Calculated properties

Formula; Symmetry; System; Theory; Remark; Result
Ru_3 on hydroxylated α-Al₂O₃(0001) (15.3 bridging OH nm⁻²); -; lowest form found, unreacted with the surface; rev-vdW-DF2; "the same calculation in r2SCAN+rVV10 missed its lab check; rests on an intact structure that is metastable against reacting with the surface"; "Eb = [n E_adatom/slab − E_cluster/slab − (n − 1) E_slab]/n 2.31 eV; energy to remove one atom from the cluster as an isolated adatom 3.11 eV"
α-arsenic triselenide; -; Sb_{Se} center, on the 4e site with 2 As neighbours at a mean 2.45 Å; HSE06; -; "r_min(Sb–Se), charge state q = +3 2.66 Å; magnitude of the Sb displacement from its lattice site for defect charge +3 1.89 Å; r_min(Sb–As), charge state q = +1 2.72 Å; magnitude of the Sb displacement from its lattice site for defect charge +1 0.58 Å; r_min(Sb–As), charge state q = 0 2.67 Å; magnitude of the Sb displacement from its lattice site for defect charge 0 0.27 Å"
TiSi2; Fddd; randomly placed C atoms on Si sites, 2.9 per 100 lattice sites, or 4% of the Si sites; r²SCAN on PBEsol geometries; -; electronic density of states at the Fermi energy, N(EF) 0.35 states/(eV atom)
the aqueous equilibrium [Sr(H2O)9]²⁺ + F⁻ ⇌ [SrF(H2O)7]⁺ + 2 H2O; -; -; ωB97M-V/SMD//B3LYP-D4 with 12 explicit outer waters; "this method missed its lab check; the method's mean absolute error on like measurements is 1.8 log units"; "log10 K_assoc at T = 25 °C 3.0; standard reaction Gibbs energy at 25 °C -17.4 kJ mol⁻¹"
amorphous Si3N4 with 4.3 NH2 and 4.3 NH per nm²; -; "C atom (bonded to 3 H and N; C-N 1.48 Å; one of 7 alike) of intact adsorbed Hf(NMe2)4, coverage 0.86 per nm²"; HSE06 ΔSCF on r²SCAN+rVV10 geometries; "not checked against measurements; one small patch, and a learned potential made the glass; the surface is metastable, as it has a lower form; a bond of the surface opens"; ΔEB(C 1s) vs. C bonded to 3 H and 1 N in Hf(NMe2)4(g) -1.09 eV
wurtzite gallium nitride; -; nearest-neighbor B_{Ga}–Zn_{Ga} pair, charge -1, C1 symmetry, local vibrational mode: the highest of 8; PBEsol at r²SCAN's lattice; -; harmonic frequency 787 cm^-1
amorphous InGaZnO_x (In/Ga/Zn molar ratio 1/1/2); -; Zn atom (bonded to 4 O at 1.94 to 2.09 Å), defect-free, quenched sample 2; r2SCAN; "such values missed their lab check; a learned potential made the glass"; "zinc-67 quadrupolar coupling C_Q 30.5 MHz; electric field gradient asymmetry parameter 0.36"
loss of one F atom from adsorbed SiClF to the surface, forming SiCl* and F*, on Si-terminated CoSi₂(111); -; -; harmonic transition-state theory on r²SCAN+rVV10//rev-vdW-DF2; the same calculation in rev-vdW-DF2 missed its lab check on barriers; "log10 of the forward rate coefficient in s⁻¹ at 200 °C 2.2; log10 of the forward rate coefficient in s⁻¹ at 300 °C 4.1; log10 of the forward rate coefficient in s⁻¹ at 400 °C 5.4; log10 of the reverse rate constant in s⁻¹ at 300 °C, per site at unit coverages 4.4"
reaction IrCp(CO)2(g) + 5 O2(g) → Ir(s) + 5 CO2(g) + 2 CO(g) + 5/2 H2(g); -; -; r²SCAN+rVV10//rev-vdW-DF2; this method missed its lab check, putting depositions too far uphill; "electronic contribution to the reaction energy -18.70 eV; ΔG_rxn (200 °C, each gas at 1 bar) -21.05 eV; ΔG_rxn (300 °C, each gas at 1 bar) -21.46 eV; ΔG_rxn (400 °C, each gas at 1 bar) -21.88 eV"
bare NiSi(010), in the setting Pnma, whose b is the shortest axis; -; "surface Si atom (bonded to 4 Ni and Si, and to C of the adsorbate; 0.2 Å above the adsorbate-free surface's top heavy atom) beside reacted ZnMe2 (split into CH3Zn (on Ni and Si) and CH3 (on Si)), coverage 0.89 per nm²"; RPBE ΔSCF on r²SCAN+rVV10 geometries; "its lab check passed, but had no case like this; the thin slab distorts; the surface is metastable, as it has a lower form; other products may be lower"; "Si 2p3/2 binding energy (referenced to the Fermi level, calibrated to one measured line) 99.45 eV; binding energy offset of the silicon 2p3/2 photoemission peak from the substrate's own peak -0.22 eV"
single W adatom on uncoated ZrN(100); -; -; transition-state theory on rev-vdW-DF2 with r²SCAN+rVV10's prefactor; "the same calculation in r2SCAN+rVV10 missed its lab check on barriers; the program warned about an electronic state"; "site-to-site jump frequency per path along the easiest direction at 25 °C 3.1e-15 s⁻¹; site-to-site jump frequency per path along the easiest direction at 100 °C 8e-10 s⁻¹; site-to-site jump frequency per path along the easiest direction at 250 °C 0.0012 s⁻¹; site-to-site jump frequency per path along the easiest direction at 400 °C 3.0 s⁻¹"
interstitial C at the asymmetric 52.2° grain boundary (3 -4 0)/(2 -11 10) (Σ75) in bcc W; -; site ranked 3 of 135 from the most stable by a learned potential, 0.66 solute atoms per nm²; r2SCAN; not checked against measurements; segregation energy E_seg, referenced to the lowest-energy site in bulk W (negative means segregation is favorable) -2.61 eV
gas-phase reaction Sb(OiPr)3 → Sb(OH)(OiPr)2 + propene; -; -; PBE0-D3(BJ); -; "modulus of the imaginary harmonic frequency of the transition structure 1672 cm^-1; breaking C-H bond length in the transition state 1.300 Å; breaking O-C bond length in the transition state 2.071 Å; interatomic distance between oxygen and hydrogen in the transition state, for the bond that forms 1.358 Å"
trisilylamine adsorbed on amorphous InGaZnO4 with 6.9 OH per nm²; -; coverage 0.86 per nm², intact; ωB97M-V//r²SCAN+rVV10; "not checked against measurements; one small patch, and a learned potential made the glass; the surface is metastable, as it has a lower form; at best metastable, as a reacted form is lower in r2SCAN+rVV10"; energy of adsorption, negative when adsorption is favorable -0.90 eV
a single Ru adatom on Cu(111) with Mg in a quarter of its top layer; -; -; r²SCAN+rVV10; "this method missed its lab check on metal adatoms; functionals disagree on its spin; the added element's arrangement is assumed"; E_ads (vs. isolated atom, negative = bound) -4.051 eV
gas-phase reaction AsCl2(OMe) → AsCl2 + OMe; -; -; a collision-limit estimate on CCSD(T)//PBE0-D3(BJ); not checked against measurements; "common logarithm of an upper bound on the high-pressure-limit rate constant in s⁻¹ at 200 °C -15.6; common logarithm of an upper bound on the high-pressure-limit rate constant in s⁻¹ at 300 °C -9.6; common logarithm of an upper bound on the high-pressure-limit rate constant in s⁻¹ at 400 °C -5.4"
YO + Br⁺ + 2e⁻ channel in the electron ionization of gas-phase YOBr; -; -; CCSD(T)//ωB97X-D3(BJ); not checked against measurements; 0 K thermochemical threshold energy 15.70 eV
the reaction Rh(acac)(CO)2* + O* → Rh(CH3C(O)CHC(CH2)O)(CO)2* + OH* on Rh(111); -; acac: acetylacetonate; harmonic transition-state theory on optB88-vdW//rev-vdW-DF2; "the same calculation in rev-vdW-DF2 missed its lab check on barriers; the barrier may be too low, as DFT didn't follow the whole path"; "log10 k_fwd (s⁻¹ per site, unit coverages) at 200 °C 3.9; log10 k_fwd (s⁻¹ per site, unit coverages) at 300 °C 5.5; log10 k_fwd (s⁻¹ per site, unit coverages) at 400 °C 6.5; log10 of the reverse rate constant in s⁻¹ at 300 °C, per site at unit coverages 4.3"
free-standing (100) slab of tetragonal (P42/nmc) HfO₂ with 12 cation layers; -; indexed on a 3.6 × 3.6 × 5.2 Å cell, bare; r²SCAN+rVV10; "not checked against measurements; it may have no barrier to the lower form; only metastable; the k-mesh can miss a band edge"; "bulk-referenced EA on the higher-vacuum-level side of the slab 1.99 eV; electron affinity (EA) based on the bulk conduction band edge, on the side where the vacuum level is lower 1.03 eV"
reaction Ni(Me-amd)2(g) + 5 AlH3(N(CH3)3)(g) → NiAl3(s) + 2 AlH2(Me-amd)(g) + 5 N(CH3)3(g) + 11/2 H2(g); -; Me-amd: N,N'-dimethylacetamidinate; ωB97M(2) with measured sublimation enthalpies and rev-vdW-DF2's formation energy of the solid; the same calculation in ωB97M-V missed its lab check; ΔH(298 K) of reaction -2.61 eV
α-quartz silica; P3₂21; nearest-neighbor B_{Si}–P_{Si} pair, charge -1, spin 1/2, about C1 symmetry, nucleus: O with 1 B at 1.46 Å and 1 Si at 1.59 Å, 3.82 Å from the atom with the most spin; HSE06; this charge is never the stable one; PAW-sphere p spin population of the atom 0.010 electrons
diamond cubic silicon; Fd3̄m; nearest-neighbor Va_{Si}–Hᵢ pair, charge -1, C3v symmetry, atom: the defect's H, with 1 Si as neighbours; r2SCAN; the ground state's spin is unsure; "on-site force constant along the stiffest axis (all other atoms fixed) 16.5 eV/Å²; intermediate principal value of the onsite force-constant tensor Φii (all other atoms clamped) 1.09 eV/Å²; on-site force constant along the softest direction (all other atoms fixed) 1.08 eV/Å²; decrease in harmonic zero-point energy on replacing hydrogen with deuterium 57 meV"
reaction Ru(tmm)(CO)3* + O* → Ru(CO)3* + CH2C(CH2)CH2O* on Ru(10-15); -; tmm: trimethylenemethane; RPBE//rev-vdW-DF2; this method puts whole depositions too far uphill; reaction energy E_rxn, non-interacting separate adsorbates 0.07 eV
amorphous InGaZnO_x (In/Ga/Zn molar ratio 3/1/2); -; O atom (bonded to 2 In and 1 Zn at 1.90 to 2.06 Å), defect-free, quenched sample 3; HSE06 on r²SCAN geometries; "such values missed their lab check; a learned potential made the glass"; NQCC C_Q for ¹⁷O 6.17 MHz